Relaxed structures from a DFT study of these cases:
- an O vacancy with added F near the interface of Al2O3 on In-terminated InAs(001)
- an O vacancy near the interface of Al2O3 on In-terminated InAs(001)

They can include metastable forms and reference structures, such as a clean host or a free molecule. Learned potentials proposed many of the starting structures, and made any amorphous part.

A periodic cell (Al62As40H2In48O103), relaxed in r2SCAN:
255
Lattice="12.2171 0 0 0 12.2171 0 -0.1269 -0.2775 28.9809" pbc="T T T"
In 3.253 5.444 0.02
O 10.138 10.053 0.035
In 2.681 0.195 0.343
In 8.96 6.127 0.527
In 6.294 8.73 0.501
In 11.937 9.048 0.53
In 6.146 2.99 0.611
In 9.2 11.866 0.636
As 1.403 4.139 1.452
As 4.465 7.27 1.644
As 1.502 10.546 1.772
As 10.752 1.304 1.911
As 4.442 1.437 1.869
As 7.426 10.555 2.001
As 7.602 4.531 2.093
As 10.67 7.352 2.053
In 0.101 5.74 3.247
In 3.037 8.909 3.205
In 2.89 2.941 3.343
In 9.18 2.88 3.384
In 9.083 8.969 3.39
In 0.056 12.001 3.443
In 5.951 5.969 3.474
In 5.926 12.089 3.458
As 1.569 7.347 4.782
As 1.547 1.319 4.944
As 7.622 1.318 4.871
As 4.491 4.34 4.921
As 10.768 4.329 4.889
As 7.591 7.431 4.933
As 4.5 10.393 4.87
As 10.694 10.442 4.885
In 0.015 8.847 6.349
In 6.085 2.807 6.421
In 9.166 5.843 6.378
In 3.034 5.891 6.447
In 6.086 8.94 6.442
In 3.045 11.941 6.435
In 9.144 11.962 6.389
In -0.02 2.782 6.466
As 4.624 1.207 7.95
As 10.668 1.232 7.939
As 1.553 4.293 7.938
As 7.66 4.295 7.93
As 10.741 7.308 7.913
As 1.524 10.378 7.917
As 7.652 10.428 7.941
As 4.639 7.339 7.953
In 3.075 2.744 9.447
In 9.19 8.837 9.402
In 3.134 8.9 9.423
In 0.004 11.924 9.44
In 9.149 2.735 9.489
In 0.016 5.752 9.488
In 6.127 5.765 9.509
In 6.168 11.928 9.527
As 1.676 7.269 10.877
As 10.697 10.376 10.926
As 1.52 1.24 10.975
As 10.783 4.135 11.009
As 4.625 4.17 11.016
As 7.742 7.268 10.96
As 4.634 10.377 11.018
As 7.686 1.212 11.085
In 0.127 8.829 12.258
In 3.034 5.668 12.508
In 9.267 5.684 12.47
In 6.2 8.77 12.473
In 3.137 12.03 12.475
In 9.252 11.867 12.574
In 6.022 2.579 12.66
In 0.063 2.663 12.706
As 11.028 7.185 13.748
As 1.541 10.395 13.848
As 4.826 7.015 13.939
As 7.732 4.129 13.979
As 7.637 10.361 14.033
As 1.679 4.152 14.203
As 10.911 0.906 14.258
As 4.401 1.226 14.266
In 3.374 8.932 14.828
H 8.274 7.109 14.971
In 9.421 8.736 15.014
In 8.983 2.275 15.329
In 0.131 5.758 15.545
In 6.885 6.005 15.633
In 5.936 11.767 15.608
In 3.807 3.498 15.933
In 0.142 11.323 15.867
O 7.311 1.155 15.993
O 4.698 9.95 16.093
O 11.01 9.741 16.193
O 10.889 5.258 16.813
O 6.637 7.797 16.753
O 1.291 6.878 17.013
Al 5.159 8.633 17.17
O 1.262 0.24 17.293
O 8.921 2.717 17.35
O 4.041 7.337 17.321
O 9.454 7.8 17.364
O 8.54 9.99 17.445
O 2.351 2.802 17.486
O 8.009 5.322 17.511
O 1.337 9.869 17.469
Al 9.638 6.056 17.609
Al 7.17 1.348 17.741
O 11.426 1.886 17.789
Al 7.808 8.436 17.845
Al 10.412 9.368 17.787
O 5.969 0.036 17.903
Al 0.895 1.838 17.972
Al 2.746 6.436 17.964
Al 0.974 8.3 18.043
Al 8.108 3.813 18.431
Al 1.818 11.242 18.432
O 5.875 9.556 18.527
O 8.559 0.637 18.604
Al 9.953 1.889 18.681
O 6.627 2.821 18.651
Al 8.692 11.165 18.704
O 10.456 10.877 18.804
O 11.644 8.501 18.879
Al 5.114 11.146 18.923
O 3.432 11.221 18.93
Al 2.779 3.263 19.129
O 2.487 5.053 19.124
O 2.219 7.697 19.221
O 5.505 5.156 19.417
O 9.727 5.976 19.378
O 7.513 7.704 19.453
O 1.439 2.252 19.73
O 9.067 3.149 19.812
O 0.789 11.625 19.935
Al 5.757 3.563 20.029
Al 6.202 6.566 20.002
O 8.013 10.251 20.006
O 4.156 2.738 20.147
Al 11.211 11.642 20.183
O 10.591 1.059 20.31
O 11.433 3.563 20.26
O 0.049 6.297 20.32
Al 6.504 9.221 20.307
Al 10.913 5.159 20.388
O 5.123 7.921 20.358
Al 3.39 8.041 20.492
Al 1.686 5.693 20.616
Al 11.51 7.954 20.585
O 5.513 10.78 20.733
Al 8.863 6.762 20.771
O 9.782 8.252 21.012
Al 0.501 2.845 21.201
Al 10 2.489 21.284
O 7.305 6.194 21.338
O 2.901 9.516 21.271
Al 1.562 -0.002 21.448
O 2.919 6.638 21.468
Al 8.896 9.824 21.496
O 10.587 10.63 21.536
O 3.318 0.12 21.596
O 5.899 1.147 21.642
O 6.646 3.653 21.573
Al 4.18 1.708 21.66
O 1.512 4.279 21.693
O 9.985 5.661 21.8
Al 4.067 10.7 21.921
O 0.238 8.375 21.964
O 7.283 8.904 22.01
O 0.949 1.421 22.196
O 8.262 11.289 22.348
Al 6.575 11.824 22.271
O 8.759 1.826 22.411
Al 1.613 9.42 22.536
O 0.819 11.012 22.504
Al 7.027 2.252 22.597
O 11.223 2.871 22.592
Al 6.973 5.217 22.759
Al 3.894 6.493 22.939
O 3.808 2.719 22.991
O 5.145 5.24 22.951
Al 11.397 10.846 23.12
O 4.738 7.98 23.153
O 5.344 10.985 23.165
Al 1.317 4.663 23.447
O -0.033 5.74 23.45
Al 6.444 8.21 23.436
Al 8.957 0.304 23.484
O 8.443 4.513 23.515
O 10.826 0.283 23.561
Al 10.254 5.297 23.574
O 2.997 10.46 23.624
Al -0.094 1.68 23.653
O 7.116 0.673 23.784
Al -0.054 7.579 23.804
Al 4.74 3.808 23.92
O 1.749 8.296 23.852
O 2.72 5.642 24.044
O 7.098 6.667 24.042
O 6.352 2.988 24.165
O 11.482 9.45 24.193
O 0.944 3.213 24.346
O 10.336 6.961 24.292
Al 4.256 11.366 24.461
O 4.487 0.75 25.049
O 6.523 9.135 25.01
O 8.894 11.395 24.957
Al 8.299 3.707 25.095
Al 2.664 9.235 25.074
O 0.674 0.923 25.248
Al 6.465 1.35 25.339
O 10.059 4.213 25.257
O 4.486 4.624 25.539
Al 7.466 10.511 25.574
Al 3.337 6.004 25.716
O 0.306 7.572 25.68
Al 7.278 6.476 25.832
O 3.554 7.797 25.777
O 4.195 10.214 25.805
O 8.162 2.072 25.865
Al 1.278 2.505 25.916
Al 11.975 9.336 25.931
Al 10.42 7.002 26.041
O 1.429 10.181 26.035
O 7.235 4.69 26.169
Al 5.172 8.495 26.241
O 6.431 11.797 26.227
O 11.381 10.989 26.416
Al 0.694 11.82 26.44
O 8.722 7.183 26.513
Al 4.076 1.463 26.619
Al 9.697 11.233 26.55
O 5.621 2.321 26.678
O 2.764 2.49 26.72
O 5.835 6.947 26.667
Al 5.638 4.115 26.777
Al 10.863 4.08 26.822
O 0.136 3.167 27.043
O 2.24 5.676 27.049
O 11.355 5.765 27.03
O 10.713 8.519 26.957
O 8.422 10.025 26.96
Al 5.095 11.052 27.139
Al 0.717 6.636 27.157
Al 8.701 1.831 27.585
O 4.017 0.051 27.731
O 9.515 0.274 27.703
Al 9.095 8.632 27.809
O 5.483 9.477 27.767
O 10.011 2.963 27.906
O 0.969 0.411 28.005
H 9.055 5.096 28
O 4.997 4.277 28.408
O 0.94 7.63 28.514
O 7.501 1.581 28.793
In 11.9 2.085 28.828
O 8.034 7.759 28.968

A periodic cell (Al62As40H2In48O103, charge +1, net moment 1 μB), relaxed in r2SCAN:
255
Lattice="12.2171 0 0 0 12.2171 0 -0.1269 -0.2775 28.9809" pbc="T T T"
In 3.328 5.393 0.054
In 2.67 0.141 0.34
In 8.95 6.107 0.545
In 6.319 8.733 0.524
In 11.877 9.043 0.49
In 6.178 2.91 0.621
In 9.176 11.848 0.594
As 1.376 4.181 1.444
As 4.44 7.308 1.64
As 1.422 10.549 1.78
As 10.71 1.309 1.885
As 4.385 1.459 1.867
As 7.403 10.585 1.993
As 7.558 4.542 2.09
As 10.603 7.413 2.073
In 0.055 5.798 3.237
In 2.972 8.939 3.209
In 2.842 2.99 3.336
In 9.156 2.906 3.373
In 9.037 9.024 3.435
In 0.004 12.046 3.443
In 5.87 12.124 3.447
In 5.908 6.016 3.464
As 1.472 7.426 4.803
As 1.462 1.407 4.939
As 7.539 1.394 4.863
As 4.402 4.432 4.922
As 10.692 4.412 4.883
As 7.493 7.519 4.94
As 4.412 10.467 4.869
As 10.605 10.547 4.914
In 5.998 2.906 6.403
In 9.071 5.938 6.355
In 12.128 8.945 6.368
In 2.957 12.042 6.422
In 9.046 12.07 6.418
In 12.125 2.887 6.465
In 2.933 5.979 6.463
In 5.995 9.043 6.454
As 4.489 1.359 7.942
As 7.534 4.438 7.918
As 10.566 7.452 7.919
As 1.404 10.52 7.912
As 10.558 1.384 7.952
As 1.411 4.429 7.983
As 4.514 7.472 7.961
As 7.512 10.577 7.975
In 9.026 8.982 9.446
In 3.005 9.052 9.413
In 12.096 12.064 9.439
In 2.95 2.884 9.472
In 9.043 2.923 9.472
In 5.998 5.909 9.507
In 12.042 5.912 9.487
In 6.013 12.111 9.533
As 1.472 7.463 10.825
As 10.555 10.545 10.933
As 1.389 1.383 11.005
As 4.475 4.353 11.047
As 7.514 7.454 11.016
As 4.46 10.576 11.017
As 7.511 1.477 11.056
As 10.555 4.373 11.086
In 0.02 9.046 12.291
In 2.839 5.895 12.43
In 2.954 -0.074 12.545
In 5.94 8.964 12.521
In 9.048 12.095 12.463
In 12.105 2.845 12.635
In 9.04 5.957 12.584
In 5.974 2.899 12.71
As 10.845 7.461 13.764
As 4.173 7.556 13.918
As 7.489 10.575 13.926
As 1.343 10.614 13.953
As 1.382 4.465 14.146
As 10.593 1.239 14.178
As 4.475 1.267 14.234
As 7.413 4.584 14.243
In 9.409 9.222 15.034
In 8.724 2.605 15.368
In 3.322 3.289 15.496
In -0.023 6.17 15.626
In 5.584 6.157 15.603
In 2.619 9.061 15.588
In 5.9 11.718 15.738
In 12.014 11.778 15.721
H 8.621 7.78 15.784
O 7.199 1.312 16.016
O 4.534 9.959 16.164
O 11.106 9.933 16.262
O 6.543 7.853 16.547
O 1.338 7.454 16.596
O 10.898 5.455 17.001
O 8.262 10.096 17.133
O 1.226 0.088 17.239
Al 5.133 8.67 17.203
O 4.275 7.067 17.309
O 2.439 2.695 17.359
O 9.08 2.883 17.386
Al 8.004 8.375 17.393
O 11.52 1.838 17.742
O 2.066 9.671 17.741
Al 7.219 1.291 17.759
O 9.735 7.956 17.819
O 6.058 -0.028 17.938
Al 0.983 1.721 17.899
Al 10.928 9.256 17.871
Al 9.749 6.195 17.998
Al 1.516 8.094 18.222
O 8.058 5.481 18.299
O 8.725 0.58 18.395
Al 8.771 11.066 18.468
Al 1.957 11.251 18.461
Al 8.249 3.763 18.613
Al 10.053 1.846 18.669
O 6.764 2.756 18.687
O 5.486 9.575 18.666
Al 4.069 6.224 18.837
O 10.523 10.74 18.762
Al 2.945 3.118 19.006
O 12.128 8.483 18.968
Al 5.055 11.256 19.02
O 3.457 11.806 19.019
O 5.507 5.067 19.147
O 7.445 7.908 19.07
O 2.853 4.873 19.194
O 2.594 7.329 19.429
Al 6.75 6.351 19.506
O 1.579 2.155 19.597
O 10.084 6.079 19.709
O 9.241 3.084 19.887
Al 5.764 3.481 19.941
O 8.111 10.299 19.877
O 0.836 11.581 19.914
O 5.137 7.312 19.998
O 4.247 2.591 20.08
Al 6.649 9.231 20.052
Al 11.25 11.57 20.145
O 10.664 0.99 20.27
O 0.258 6.168 20.378
O 11.555 3.397 20.522
Al 1.935 5.683 20.537
Al 11.157 5.038 20.606
Al 11.641 7.823 20.565
O 5.583 10.825 20.763
Al 3.765 7.897 20.905
Al 0.841 2.783 21.061
O 7.514 6.06 21.123
O 9.906 8.186 21.136
Al 9.165 6.602 21.176
O 3.044 9.471 21.225
Al 10.119 2.39 21.376
Al 8.95 9.789 21.384
Al 1.575 -0.031 21.451
O 6.586 3.646 21.463
O 10.628 10.591 21.495
O 1.705 4.201 21.614
O 3.32 0.139 21.702
O 5.945 1.18 21.736
Al 4.243 1.703 21.706
O 3.014 6.48 21.658
O 7.323 8.794 21.759
O 0.332 8.291 21.943
Al 4.125 10.725 21.933
O 10.152 5.388 22.033
O 0.836 1.407 22.138
O 8.789 1.639 22.294
Al 6.626 11.841 22.288
O 8.264 11.138 22.354
Al 1.686 9.363 22.464
O 0.87 10.949 22.469
Al 6.98 5.12 22.592
Al 7.151 2.357 22.669
O 4.84 7.903 22.694
O 3.673 2.808 22.911
O 11.027 2.995 22.998
O 5.249 5.163 23.091
Al 4.003 6.392 23.068
Al 11.442 10.767 23.087
Al 6.535 8.154 23.209
O 5.391 10.98 23.189
Al 9.005 0.188 23.44
O 8.078 3.978 23.425
Al 1.662 4.5 23.409
O 10.874 0.221 23.506
O 0.311 5.599 23.453
O 3.043 10.401 23.599
Al 12.102 1.68 23.697
Al 10.818 4.922 23.651
O 7.229 0.581 23.819
O 7.261 6.609 23.796
Al 0.135 7.46 23.811
O 1.872 8.225 23.76
Al 4.69 3.705 23.983
O 6.104 2.693 24.196
O 2.921 5.536 24.175
O 11.552 9.374 24.158
O 1.103 3.121 24.339
O 10.616 6.719 24.259
Al 4.268 11.317 24.469
O 6.535 9.026 24.827
O 8.974 11.268 24.906
O 4.427 0.683 25.096
Al 8.349 3.608 25.113
Al 2.635 9.2 25.051
O 0.621 0.893 25.273
Al 6.445 1.251 25.315
O 10.048 4.215 25.262
Al 7.482 10.433 25.426
O 4.474 4.383 25.642
Al 7.253 6.349 25.62
O 3.582 7.788 25.641
O 0.523 7.6 25.678
Al 3.627 5.976 25.84
O 4.23 10.144 25.786
O 8.153 2.014 25.883
Al 1.329 2.435 25.944
Al 11.994 9.259 25.899
Al 10.387 6.859 25.972
O 1.446 10.18 25.997
O 7.237 4.601 26.104
Al 5.19 8.453 26.091
O 6.438 11.679 26.158
O 5.66 6.75 26.251
O 8.665 7.066 26.351
O 11.382 10.88 26.442
Al 0.663 11.769 26.442
Al 9.687 11.099 26.538
Al 4.098 1.333 26.704
O 5.669 2.144 26.795
Al 5.695 3.929 26.794
Al 10.89 4.052 26.844
O 10.678 8.389 26.841
O 8.368 9.904 26.847
O 2.752 2.314 26.858
O 11.459 5.723 26.942
O 0.167 3.144 27.027
O 2.413 5.74 27.122
Al 0.82 6.63 27.136
Al 5.149 10.923 27.128
O 9.484 0.177 27.649
Al 8.716 1.752 27.579
Al 9.059 8.54 27.699
O 5.564 9.306 27.664
O 4.079 -0.106 27.792
O 10.03 2.893 27.867
O 0.936 0.344 28.019
H 9.267 5.119 28.029
O 5.085 4.233 28.422
O 0.897 7.625 28.516
In 11.932 2.053 28.823
O 7.974 7.662 28.831
O 7.588 1.512 28.869
O 9.953 9.734 28.879

A periodic cell (Al62As40H2In48O103, charge +1, net moment 1 μB), relaxed in r2SCAN:
255
Lattice="12.2171 0 0 0 12.2171 0 -0.1269 -0.2775 28.9809" pbc="T T T"
In 3.252 5.436 0.019
O 10.13 10.057 0.04
In 2.679 0.193 0.342
In 8.959 6.123 0.521
In 6.29 8.722 0.501
In 11.931 9.05 0.522
In 6.147 2.977 0.603
In 9.184 11.873 0.628
As 1.4 4.131 1.45
As 4.462 7.262 1.643
As 1.499 10.542 1.769
As 10.747 1.298 1.911
As 4.442 1.431 1.868
As 10.669 7.349 2.046
As 7.423 10.55 2
As 7.601 4.522 2.084
In 0.099 5.735 3.234
In 3.032 8.903 3.195
In 2.889 2.935 3.336
In 9.178 2.876 3.376
In 9.082 8.963 3.378
In 0.052 11.993 3.435
In 5.95 5.959 3.464
In 5.922 12.082 3.452
As 1.565 7.341 4.777
As 1.545 1.312 4.939
As 7.62 1.311 4.866
As 4.49 4.331 4.918
As 10.766 4.325 4.882
As 7.591 7.423 4.925
As 4.496 10.384 4.865
As 10.69 10.434 4.882
In 0.01 8.837 6.338
In -0.024 2.776 6.449
In 6.083 2.798 6.409
In 9.165 5.837 6.364
In 3.031 5.885 6.432
In 6.085 8.931 6.426
In 3.04 11.932 6.422
In 9.138 11.953 6.377
As 4.623 1.194 7.944
As 10.664 1.225 7.929
As 1.548 4.287 7.928
As 7.661 4.285 7.922
As 4.639 7.332 7.944
As 10.738 7.298 7.912
As 1.52 10.369 7.911
As 7.648 10.417 7.936
In 3.068 2.734 9.419
In 9.186 8.829 9.391
In 3.131 8.891 9.404
In -0.011 11.908 9.418
In 9.147 2.724 9.472
In 0.013 5.74 9.475
In 6.133 5.762 9.486
In 6.165 11.915 9.514
As 1.673 7.263 10.867
As 10.691 10.367 10.922
As 1.507 1.236 10.955
As 10.772 4.128 11.01
As 4.624 4.158 10.991
As 7.741 7.256 10.958
As 4.637 10.356 11.016
As 7.69 1.196 11.076
In 0.124 8.822 12.242
In 3.084 11.981 12.425
In 3.079 5.693 12.467
In 9.253 5.672 12.471
In 6.199 8.745 12.472
In 6.048 2.601 12.616
In 9.25 11.855 12.57
In 0.01 2.608 12.675
As 11.014 7.194 13.739
As 1.527 10.379 13.853
As 7.719 4.12 13.997
As 4.834 6.989 13.965
As 7.639 10.338 14.028
As 1.591 4.228 14.13
As 4.489 1.106 14.193
As 10.904 0.884 14.274
In 3.383 8.93 14.802
H 8.321 7.103 14.961
In 9.438 8.755 15.037
In 8.979 2.262 15.332
In 0.101 5.827 15.568
In 6.954 6.04 15.634
In 3.467 3.116 15.663
In 5.993 11.698 15.669
In 0.159 11.309 15.893
O 7.303 1.145 15.994
O 4.684 9.926 16.106
O 11.015 9.738 16.209
O 6.654 7.818 16.738
O 10.886 5.288 16.841
O 1.291 6.917 17.015
Al 5.152 8.6 17.173
O 1.28 0.269 17.296
O 8.901 2.711 17.349
O 4.076 7.265 17.324
O 9.434 7.827 17.382
O 8.536 10.025 17.438
O 2.351 2.81 17.476
O 8.012 5.329 17.509
O 1.317 9.906 17.469
Al 9.629 6.085 17.634
Al 7.177 1.355 17.745
O 11.41 1.892 17.778
Al 10.403 9.381 17.805
O 5.99 0.016 17.906
Al 7.781 8.485 17.869
Al 0.871 1.846 17.993
Al 2.729 6.469 17.988
Al 0.965 8.336 18.052
Al 8.1 3.82 18.431
Al 1.826 11.266 18.442
O 5.892 9.539 18.517
O 8.555 0.648 18.624
O 6.614 2.826 18.64
Al 9.946 1.897 18.69
Al 8.692 11.179 18.718
O 10.456 10.892 18.813
O 11.639 8.516 18.89
Al 5.125 11.129 18.931
O 3.445 11.218 18.91
Al 2.781 3.281 19.132
O 2.477 5.067 19.117
O 2.231 7.745 19.21
O 5.507 5.15 19.407
O 9.718 5.987 19.392
O 7.505 7.702 19.459
O 1.43 2.283 19.712
O 9.059 3.156 19.81
O 0.795 11.643 19.938
Al 5.756 3.561 20.033
Al 6.196 6.561 20.006
O 8.015 10.236 20.001
O 4.151 2.74 20.14
Al 11.214 11.651 20.196
O 10.596 1.071 20.309
O 11.427 3.573 20.255
O 0.05 6.306 20.316
Al 6.505 9.209 20.325
Al 10.909 5.17 20.396
O 5.117 7.919 20.353
Al 3.387 8.052 20.507
Al 1.675 5.687 20.631
Al 11.507 7.962 20.596
O 5.51 10.765 20.732
Al 8.855 6.767 20.789
O 9.779 8.256 21.021
Al 0.487 2.849 21.206
Al 9.994 2.497 21.288
O 7.296 6.195 21.345
O 2.894 9.527 21.274
Al 1.567 -0.008 21.464
O 2.911 6.64 21.463
Al 8.897 9.827 21.502
O 10.589 10.633 21.541
O 3.322 0.119 21.591
O 5.898 1.149 21.639
O 6.644 3.655 21.571
Al 4.179 1.708 21.662
O 1.509 4.274 21.697
O 9.983 5.666 21.809
Al 4.068 10.697 21.933
O 0.241 8.377 21.97
O 7.286 8.903 22.018
O 0.954 1.424 22.189
O 8.262 11.299 22.339
Al 6.577 11.835 22.284
O 8.758 1.831 22.412
Al 1.612 9.422 22.548
O 0.815 11.013 22.512
Al 7.025 2.258 22.6
O 11.23 2.869 22.583
Al 6.966 5.221 22.77
O 5.137 5.242 22.949
Al 3.887 6.496 22.941
O 3.803 2.723 22.986
O 4.735 7.985 23.134
Al 11.394 10.847 23.131
O 5.347 10.989 23.169
O -0.034 5.741 23.448
Al 6.438 8.21 23.442
Al 8.958 0.308 23.486
O 8.439 4.514 23.518
Al 1.314 4.662 23.455
O 10.826 0.287 23.562
Al 10.25 5.302 23.584
O 3 10.464 23.626
Al -0.088 1.679 23.654
O 7.116 0.678 23.784
Al -0.053 7.578 23.812
Al 4.733 3.809 23.922
O 1.753 8.295 23.858
O 2.717 5.641 24.045
O 7.088 6.667 24.05
O 6.345 2.991 24.163
O 11.484 9.447 24.197
O 0.939 3.21 24.348
O 10.337 6.964 24.299
Al 4.259 11.367 24.469
O 4.488 0.755 25.049
O 6.518 9.135 25.013
O 8.892 11.392 24.952
Al 8.3 3.71 25.1
Al 2.667 9.235 25.082
O 0.679 0.919 25.245
Al 6.462 1.352 25.342
O 10.061 4.215 25.258
O 4.485 4.626 25.541
Al 7.464 10.51 25.576
Al 3.334 6.002 25.719
O 0.305 7.569 25.685
Al 7.278 6.477 25.842
O 3.562 7.794 25.774
O 4.194 10.215 25.811
O 8.16 2.073 25.864
Al 1.276 2.502 25.919
Al 11.977 9.335 25.937
Al 10.422 7.004 26.049
O 1.43 10.179 26.039
O 7.234 4.691 26.172
O 6.429 11.797 26.225
Al 5.173 8.494 26.252
O 11.382 10.989 26.411
Al 0.696 11.818 26.439
O 8.723 7.187 26.517
Al 9.699 11.233 26.546
Al 4.075 1.467 26.621
O 5.622 2.322 26.683
O 2.764 2.496 26.719
O 5.839 6.949 26.683
Al 5.637 4.117 26.78
Al 10.861 4.079 26.825
O 0.131 3.16 27.044
O 11.355 5.763 27.036
O 10.716 8.519 26.968
O 8.424 10.027 26.959
O 2.239 5.675 27.051
Al 5.096 11.054 27.145
Al 0.716 6.634 27.163
Al 8.7 1.829 27.583
O 4.016 0.055 27.732
O 9.522 0.276 27.697
Al 9.093 8.635 27.815
O 5.484 9.479 27.773
O 10.005 2.965 27.909
O 0.969 0.411 28.004
H 9.046 5.095 27.992
O 4.996 4.272 28.412
O 0.942 7.63 28.519
O 7.505 1.559 28.795
In 11.89 2.076 28.825
O 8.034 7.758 28.972
